Calculated properties

Task: estimate the r²SCAN+rVV10 result for the ligand transfer F* + TiCl4 → Cl* + TiFCl3, which hands Cl to a top Zr atom (originally bonded to 5 F and 3 O; already with 2 Cl in place of as many F) on fluorinated monoclinic ZrO2(-111), with 18.0 F per nm² (1.33 nm² cell) (remark: other bonds change too; the saddle covers only part of the step; the starting surface has a lower form; the surface is metastable, as it has a lower form).
Answer: change in zero-point energy from the separated reactants to the transition state 0.02 eV

Q: What does r²SCAN+rVV10 give for the reaction Si-H + H2S → Si-SH + H2 of one molecule with one Si-H bond in hydrogenated amorphous silicon, with 10% H (modelled as H12Si108) (at one 1.5 Å bond picked for a low product, with the attacked Si bonded to 1 H and 3 Si, and the leaving H to 1 Si) (remark: a learned potential made the glass; some cells of the glass have a lower form)?
A: The zero-point energy correction to the transition-state energy relative to the free gas and the empty glass is -0.03 eV and the ZPE of products minus ZPE of reactants (free gas and empty glass as reactants, by-product removed to the gas phase) is -0.08 eV.

Task: estimate the r²SCAN+rVV10 result for the reaction Sb(CH3)3(g) → Sb(CH3)2* + CH3* (dissociative adsorption; Sb(CH3)2 goes to the Si rest atom and CH3 to the Si adatom) at an adatom and the nearest rest atom (bare Si and bare Si) on clean Si(111)-(2×2) adatom reconstruction (surface cell area 1.54 nm²).
Answer: ZPE contribution to the saddle-point energy relative to the separated reactants -0.03 eV and change in the product's energy relative to the separated reactants on including ZPE 0.04 eV

Q: What does r²SCAN+rVV10 give for the reaction Si-O + NH3 → Si-NH2 + H-O of one molecule with one Si-O bond in amorphous ZrSiO4 (at one 1.68 Å bond picked as typical, with the attacked Si bonded to 4 O, and the leaving O to 2 Si and 1 Zr at angles of 87° and 123° to the bond) (remark: a learned potential made the glass; other bonds change too; the highest of 3 saddles; rough, as the saddle's unstable mode wasn't resolved; a higher saddle may lie on the way)?
A: The zero-point energy correction to the transition-state energy relative to the free gas and the empty glass is 0.14 eV.

Q: What does r²SCAN+rVV10 give for the reaction Ga-O + H2O → Ga-OH + H-O of one molecule with one Ga-O bond in glassy InGaZnO4 (typical Ga–O bond 1.87 Å, attacked Ga with 5 O, leaving O bonded to 1 Ga, 2 Zn and 1 In, angles to the bond 103°, 106° and 131°) (remark: a learned potential made the glass; other bonds change too; rough, as the saddle's unstable mode wasn't resolved; the attacked bond doesn't fully break)?
A: The zero-point energy correction to the transition-state energy relative to the free gas and the empty glass is 0.10 eV.

Task: estimate the r²SCAN+rVV10 result for the reaction Si-Si + H2S → Si-SH + H-Si of one molecule with one Si-Si bond in amorphous hydrogenated silicon carbide (a-SiC:H) containing 42 at.% hydrogen (Si40C44H60 model) (Si–Si scission at a site chosen as representative, 2.31 Å bond, target Si bound to 1 H, 2 C and 1 Si, leaving-group Si to 2 C and 2 Si at 103°, 113° and 114° to the cleaved bond) (remark: the glass is a bond-switching model; other bonds change too).
Answer: zero-point energy correction to the transition-state energy relative to the free gas and the empty glass 0.00 eV

Q: What does r²SCAN+rVV10 give for the reaction Si-O + HCl → Si-Cl + H-O of one molecule with one Si-O bond in a-SiOCN (11 at.% H, Si40O40N18C10H14 supercell) (one representative 1.66 Å bond in a 120° Si–O–Si linkage, with 2 O, 1 N and 1 C ligands on the attacked Si and 2 Si on the leaving O) (remark: the glass is a bond-switching model; the highest of 2 saddles; rough, as the saddle's unstable mode wasn't resolved)?
A: The zero-point energy correction to the transition-state energy relative to the free gas and the empty glass is 0.13 eV.

Task: estimate the r²SCAN+rVV10 result for the reaction Ge-Se + HCl → Ge-Cl + H-Se of one molecule with one Ge-Se bond in glassy GeSe (one scissile bond of 2.55 Å selected for a low-lying transition state, with 2 Se around the target Ge and 2 Ge around the leaving Se, whose other bond is at 107° to it) (remark: a learned potential made the glass; the attacked bond doesn't fully break).
Answer: zero-point energy correction to the transition-state energy relative to the free gas and the empty glass -0.03 eV and change in zero-point energy on reaction (from the free molecule and the empty glass) 0.05 eV

Q: What does r²SCAN+rVV10 give for the reaction Si-O + H2S → Si-SH + H-O of one molecule with one Si-O bond in amorphous SiO2 containing one OH for every six silicon atoms (simulated as Si36O75H6) (one scissile bond of 1.61 Å selected for a low-lying transition state, with 4 O around the target Si and 2 Si around the leaving O, whose other bond is at 140° to it) (remark: the glass is a bond-switching model; the highest of 2 saddles; rough, as the saddle's unstable mode wasn't resolved)?
A: The zero-point energy correction to the transition-state energy relative to the free gas and the empty glass is 0.11 eV.

Q: What does r²SCAN+rVV10 give for the reaction S-S + HBr → S-Br + H-S of one molecule with one S-S bond in glassy GeS2 (at one 2.06 Å bond picked for a low transition state, with the attacked S bonded to 1 S and 1 Ge, and the leaving S to 2 S at an angle of 107° to the bond) (remark: a learned potential made the glass; the highest of 3 saddles; a higher saddle may lie on the way)?
A: The zero-point energy correction to the transition-state energy relative to the free gas and the empty glass is 0.04 eV.

Task: estimate the r²SCAN+rVV10 result for the reaction Na-O + NH3 → Na-NH2 + H-O of one molecule with one Na-O bond in glassy Na2Si2O5 (for cleavage of one typical Na–O bond of length 2.24 Å, Na center bound to 5 O, departing O bound to 1 Si and 3 Na, angles at O of 86°, 116° and 120° to the bond) (remark: a learned potential made the glass; other bonds change too; the attacked bond doesn't fully break; includes a lasting rearrangement of the glass; a higher saddle may lie on the way).
Answer: zero-point energy correction to the transition-state energy relative to the free gas and the empty glass 0.04 eV